DFT results

MgTa$_2$O$_6$ in Pmn2$_1$; DFT (r2SCAN); strongest Raman line 169 cm-1; strongest Raman line percent of area 16; strongest Raman line efficiency 170 ×10⁻⁹ per cm per sr; total Raman efficiency 1100 ×10⁻⁹ per cm per sr; mean electronic permittivity 4.83
TaSeO$_5$ in P1; DFT (r2SCAN); highest polar longitudinal frequency 1001 cm-1
SrAl$_2$O$_4$ in P2$_1$; DFT (r2SCAN); largest longitudinal e 0.94 C/m²; largest longitudinal d 8.5 pC/N; largest shear d 10.3 pC/N; size of hydrostatic d 4.7 pC/N; largest longitudinal g 99.0 mV m/N; largest thickness coupling k2 7.3 %
BaMn(PO$_4$)$_2$ in C2/m, 300 K; r2SCAN+U; median free path (heat carriers) 4.9 nm; median speed (heat carriers) 2.8 km/s; median lifetime (heat carriers) 2.0 ps
Na$_2$Pr$_4$O$_2$Cl$_9$ in P2$_1$/m; DFT (r2SCAN) (remark: without LO-TO splitting); highest zone-center phonon 521 cm-1
Ta$_3$SiC in Cmcm; DFT (r2SCAN); mean linear thermal expansion (100 K) 3.2 ppm/K; mean linear thermal expansion (200 K) 4.9 ppm/K; mean linear thermal expansion (300 K) 5.6 ppm/K; mean linear thermal expansion (400 K) 6.0 ppm/K; mean linear thermal expansion (500 K) 6.3 ppm/K; mean linear thermal expansion (700 K) 6.5 ppm/K
C14H14Cu2I2N4 in P-1; r2SCAN+rVV10; vibrational free energy (50 K) 199 meV/atom; vibrational free energy (100 K) 198 meV/atom; vibrational free energy (200 K) 191 meV/atom; vibrational free energy (298 K) 181 meV/atom; vibrational free energy (600 K) 128 meV/atom; vibrational free energy (1000 K) 22 meV/atom
PtS$_2$ in R$\bar{3}$m, 300 K; r2SCAN+rVV10; median speed (heat carriers along the best direction) 2.7 km/s; median lifetime (heat carriers along the best direction) 52 ps